At the G0W0 from r²SCAN level, VO (vanadium monoxide) [No. 59] (start: r²SCAN) shows a fundamental gap from single-shot GW on top of r²SCAN of 2.34 eV, a minimum spin-conserving direct band gap (r2SCAN+G0W0) of 2.68 eV, a spin splitting of the conduction band edge (r2SCAN+G0W0) of 0.00 eV and an energy separation between the spin-up and spin-down valence band maxima in single-shot GW starting from r2SCAN of 0.00 eV.

According to G0W0 from r²SCAN, RhCrF₆ [No. 148] (start: r²SCAN) has a fundamental gap from single-shot GW on top of r²SCAN of 3.91 eV, a minimum spin-conserving direct band gap (r2SCAN+G0W0) of 3.97 eV, a spin splitting of the conduction band edge (r2SCAN+G0W0) of 0.19 eV and an energy separation between the spin-up and spin-down valence band maxima in single-shot GW starting from r2SCAN of 0.48 eV.